Simulation summary

rutile germanium oxide, point defect P_O, μ_P = 0 eV and μ_O = 0 eV, referenced to the elements
functional: r²SCAN with HSE06 band edges
remark: an unsure finite-size correction; not checked against measurements
formation energy at the VBM for charge state +7: -5.26 eV
formation energy at the VBM for charge state +6: -3.81 eV
formation energy (E_F = E_g/2): 5.69 eV

elemental silicon-I, (B_Si + Pt_Si) complex, spin magnetic moments of 0 and 1 μB in charge states +1 and 0, respectively
functional: HISS + one-dimensional multiphonon theory with HSE06 coupling
remark: other routes probably dominate; such values missed their lab check badly, and real capture can be far faster
direct nonradiative multiphonon hole capture cross section at T = 300 K, initial charge state 0: 5.7e-17 cm²

TaAl3 (I4/mmm), D022 structure, under a constant hydrostatic pressure of 4 GPa, in tension along [100], other stresses relaxed, stress and strain counted from the hydrostatic state
functional: r2SCAN
effective elastic modulus of the slowest sound wave at tensile strain ε = 10%: 54.0 GPa
effective elastic modulus of the slowest sound wave at tensile strain ε = 12.5%: 33.1 GPa

Lu2Ni2Al (No. 71)
functional: r²SCAN + SOC
remark: not checked against measurements
combined area of the spin-up and spin-down Fermi surfaces: 22.1 Å⁻²
average carrier speed at the Fermi level: 5.16 ×10⁵ m/s
N(E_F): 0.514 states/(eV atom)